* clean Si(001)-(2×1) apart from the reaction site, reaction SiHCl2* → SiHCl* + Cl* (decomposition of an adsorbed fragment; the group's Cl moves to a surface Si atom that is bonded to its site, and its Si atom bonds to a surface Si atom that is bonded to its site) at neighbouring atoms of two dimers in one row (Si-SiHCl2 and Si-H), A = 2.36 nm² per surface cell: RPBE//r²SCAN+rVV10 (remark: r2SCAN+rVV10 missed its lab check on barriers; the reference surface isn't in its lowest form; the reference surface relaxed to a lower form) energy barrier 0.84 eV, reverse reaction barrier 0.62 eV